r2SCAN run on H interstitial defect in amorphous InGaZnO₄, charge +1, as a hydroxyl whose O is bonded to Ga at 1.87 Å, Zn at 2.09 Å, Zn at 2.09 Å, with the next O 1.76 Å from H (remark: a learned potential made the glass; this method's wavenumbers just missed their lab check) finished: harmonic ν(O-H) = 3049 1/cm, O-H bond length = 1.000 angstrom, Bader charge on H = 0.63 e
r2SCAN run on interstitial H in amorphous In-Zn-O with an In/Zn atomic ratio of 2/1, charge -1, as a hydroxyl whose O is bonded to Zn at 2.09 Å, In at 2.33 Å, In at 2.35 Å, with the next O 1.99 Å from H (remark: a learned potential made the glass; this method's wavenumbers just missed their lab check) finished: harmonic ν(O-H) = 3405 1/cm, O-H bond length = 0.982 angstrom, Bader charge on H = 0.58 e